Calculated properties

At the DFT (r2SCAN) level, CsGa₄O(OH)₃F₈ [Cm] (gap: G0W0, wavelength: 589, thickness: 500) shows a calculated Kane energy EP of the lowest direct interband transition of 0.25 eV.
According to r2SCAN+rVV10, Rb₂GdScO₄ [P2/m] (gap: HSE06, wavelength: 589, thickness: 500) has a calculated Kane energy EP of the lowest direct interband transition of 0.19 eV.
At the r2SCAN+rVV10 level, Tl₄Y₇UCl₂₈ [P1] (gap: HSE06, wavelength: 589, thickness: 500) shows a calculated Kane energy EP of the lowest direct interband transition of 0.00 eV.
At the DFT (r2SCAN) level, Li8Sr3Ca3CuP3N12 [P21] (gap: HSE06, wavelength: 589, thickness: 500) shows a calculated Kane energy EP of the lowest direct interband transition of 0.02 eV.